- ZnMg3SeS3 [Pmm2]: r2SCAN atomic volume 22.7 A^3/atom